Calculated properties

Q: What does DFT-PBE give for a (001)-oriented FeB-type TiSi surface [Pnma] (film 5.0 angstroms in thickness)?
A: The E_vac − EF is 4.1 eV.

Q: What does DFT-PBEsol give for a (100)-oriented orthorhombic RuNbO₄ surface [Cmmm] (film 9.7 angstroms in thickness)?
A: The surface energy is 1.2 J m⁻².

Q: What does DFT-PBEsol give for a (001)-oriented scheelite LaNbO₄ surface (film 11.5 angstroms in thickness)?
A: The mean nearest-neighbour distance is 1.952 Å, the vertical distance between the film's topmost and bottommost nuclei is 10.36 Å and the shortest interatomic distance is 1.822 Å.

Task: estimate the DFT-PBE result for the (001) surface of CsBSe3 [P21/c] (6.1 Å film).
Answer: mean nearest-neighbour distance 2.326 Å, vertical distance between the film's topmost and bottommost nuclei 7.252 Å and shortest interatomic distance 1.903 Å

Q: What does DFT-PBE give for Ga substituting for Al in Nb2AlC MAX phase [P63/mmc] (12.5% Ga)?
A: The a is 3.116 Å, the c lattice constant is 13.89 Å, the average distance from the dopant site to its 12 nearest neighbors is 2.990 Å and the ΔV_atom/V_atom is -0.019 %.

Q: What does DFT-PBE give for the (100) surface of GaAl2NP2 [I-4m2] (3.7 Å film)?
A: The calculated band gap is 1.4 eV.

Task: estimate the rev-vdW-DF2 result for a sheet of rhombohedral Sc₂SeTe₂ [R3̄m] (2-layer-thick film).
Answer: mean nearest-neighbour distance 2.828 Å, out-of-plane distance between the outermost atoms 16.53 Å and mean interlayer distance 9.861 Å

Task: estimate the PET-OMat-S+D3(BJ) (machine-learned potential) result for monoclinic Bi₂Sb₂STeSe₄ [Pm].
Answer: volume per atom 28 Å³ per atom

Task: estimate the DFT-PBEsol result for a (110)-oriented tetragonal CoRu surface [P4/mmm] (film 3.6 angstroms in thickness) (remark: doubtful).
Answer: maximum local spin moment 1.048 μB

Q: What does DFT-PBE give for an antimony-for-tellurium substitution (Sb_Te) in cinnabar-phase CdTe (substitution level 1/12)?
A: The calculated energy gap between occupied and unoccupied states is 0.000 eV.

Q: What does DFT-PBE give for monoclinic Pd₅Cu₂ [C2/m]?
A: The a is 11.76 Å, the cell length b is 2.761 Å, the c lattice constant is 6.703 Å, the mass density is 10.81 g/cm³, the mean nearest-neighbour distance is 2.673 Å and the conventional-cell β is 111.5 deg.

Q: What does DFT (LDA) give for the (11-20) surface of Ir2Pd2GeSi [P3m1] (6.2 Å film)?
A: The E_vac − EF is 5.0 eV.